Calculated properties

PBEsol+DMFT run on RhMnTe, film, in (110) orientation,, thickness ≈ 11 Å, indices referred to the ordered cell, Ni substituted for the outermost Mn finished: largest long-lived d-shell local moment in the paramagnetic state = 3.821 Bohr magnetons, instantaneous d-shell moment (maximum over sites) = 3.931 Bohr magnetons
EAM (force field) run on Pt₃CoFe₂ (space group P4/mmm) finished: bulk elastic modulus = 220 GPa
TM run on Sc₂GeN (space group R3̄m) finished: DOS near EF (about ±0.4 eV) = 0.289 states/eV per atom
WC run on Ba2RuRhGe2 (space group P-4m2), Pt substituting for Rh, 1 in 4 finished: DOS near EF (about ±0.4 eV) = 0.580 states/eV per atom